First-principles data

Task: estimate the HSE06 result for YSc2In2N5 (space group #38) (remark: doubtful: it includes the strain energy of another functional's geometry).
Answer: relative energy E_rel (reference: I4mm ordering) -0.002 meV/atom

Q: What does PBE give for Pb2ZrSnO6 (space group P4mm) (P4mm order with 67% unlike pairs)?
A: The relative energy E_rel (reference: I4mm ordering) is 7.599 meV/atom.

Q: What does r²SCAN give for YVAl6 (space group Cmmm) (Amm2 order with 80% unlike pairs) (remark: doubtful: it includes the strain energy of another functional's geometry)?
A: The relative energy E_rel (reference: I4mm ordering) is 32.99 meV/atom.

Q: What does AM05 give for SrYCoO4 (space group Cmmm) (Amm2 order with 67% unlike pairs) (remark: doubtful: it includes the strain energy of another functional's geometry)?
A: The relative energy E_rel (reference: I4mm ordering) is 15.79 meV/atom.

Q: What does PBEsol give for YScInN3 (space group #65)?
A: The relative energy E_rel (reference: I4mm ordering) is 14.86 meV/atom.